orthorhombic BiO4Se2Y3 (space group Amm2) (-0.5% biaxial strain in the (010) plane) was studied in DFT-PBEsol, where its electron effective mass equals 0.92 m_0.